Simulation summary

## Zn2Sn2SeTe3 (R3m)
rev-vdW-DF2 results
average DOS within approximately ±0.2 eV of the Fermi level: 0.165 states/eV per atom

## MgRh5 (R32), +2.4% biaxial strain in the (0001) plane
r2SCAN+SOC results
average DOS within approximately ±0.2 eV of the Fermi level: 1.411 states/eV per atom
E_strained − E_unstrained: 18.13 meV/atom
⟨σ_∥⟩ (tension positive): 8.087 GPa

## NiCuSn4 (P4/mmm), +2.4% shear strain between [110] and [001]
rSCAN results
average DOS within approximately ±0.2 eV of the Fermi level: 0.347 states/eV per atom

## VWGe2Si2 (P4mm)
MS-PBEl results
average DOS within approximately ±0.2 eV of the Fermi level: 0.322 states/eV per atom

## Pb7Sn3 (C2/m)
HSEsol results
average DOS within approximately ±0.2 eV of the Fermi level: 0.439 states/eV per atom

## YZn2Ga2 (I4/mmm), at 4.5 GPa
DFT (LDA) results
average DOS within approximately ±0.2 eV of the Fermi level: 0.202 states/eV per atom

## CaCu4In (F-43m), -1.5% uniaxial strain along [001]
DFT-PBEsol results
average DOS within approximately ±0.2 eV of the Fermi level: 0.475 states/eV per atom
E_strained − E_unstrained: 1.149 meV/atom
longitudinal stress in uniaxial tension (+) or compression (−): -1.551 GPa

## MgInAl (Imma)
WC results
remark: doubtful
average DOS within approximately ±0.2 eV of the Fermi level: 0.398 states/eV per atom

## HgInAt4 (I-4)
DFT-r2SCAN results
average DOS within approximately ±0.2 eV of the Fermi level: 0.495 states/eV per atom

## MgYPt2 (P4/mmm)
DFT-PBEsol results
average DOS within approximately ±0.2 eV of the Fermi level: 0.323 states/eV per atom
average band velocity magnitude at E_F: 6.873 10⁵ m/s
shear modulus (VRH average): 42.01 GPa
Young's modulus (Voigt–Reuss–Hill average): 113.5 GPa
second-order elastic constant C11: 158.4 GPa
second-order elastic constant C12: 112.9 GPa

## CsCl-type MnPd
DFT-r2SCAN results
remark: not the ground state
average DOS within approximately ±0.2 eV of the Fermi level: 0.507 states/eV per atom
spin polarization near the Fermi level: -46.09 %
highest spin magnetic moment among all atomic sites: 4.237 μ_B
experimental value: MnPd (CuAuI type, P4/mmm): ordered moment = 4.4 μB (for Mn, 298 K, neutron diffraction)

## Rh2B3 (P63/mmc)
DFT (LDA) results
average DOS within approximately ±0.2 eV of the Fermi level: 0.446 states/eV per atom

## Nb5In (P-62m)
DFT-r2SCAN results
average DOS within approximately ±0.2 eV of the Fermi level: 1.273 states/eV per atom
Drude plasma energy ħω_p averaged over directions: 3.896 eV
ω_p (basal plane): 3.909 eV
Drude plasma frequency for light polarized along c: 3.868 eV
direction-averaged ρλ: 9.948 10⁻¹⁶ Ω m²
ab-plane ρ × λ: 10.63 10⁻¹⁶ Ω m²

## AlTe (Fm-3m), +0.75% uniaxial strain along [001]
LDA+SOC results
average DOS within approximately ±0.2 eV of the Fermi level: 0.454 states/eV per atom
average band velocity magnitude at E_F: 9.607 10⁵ m/s

## TiV4W (F-43m)
DFT-PBEsol results
average DOS within approximately ±0.2 eV of the Fermi level: 1.504 states/eV per atom
shear modulus (VRH average): 44.08 GPa
Young's modulus (Voigt–Reuss–Hill average): 123.5 GPa
second-order elastic constant C11: 280.8 GPa
second-order elastic constant C12: 169.4 GPa
second-order elastic constant C44: 37.68 GPa

## CdPdAu6 (I4/mmm)
DFT (LDA) results
remark: doubtful
average DOS within approximately ±0.2 eV of the Fermi level: 0.286 states/eV per atom